DFT results

Task: estimate the r²SCAN on HSE06 geometries result for a Co-on-B substitution in boron nitride (No. 216) (charge 0, spin 1, about Cs symmetry, nucleus: N with 3 B at 1.51 to 1.55 Å and 1 Co at 1.77 Å, 1.77 Å from the atom with the most spin) (remark: the sign means little, as η is near 1).
Answer: quadrupole coupling eQVzz/h of ¹⁴N -0.64 MHz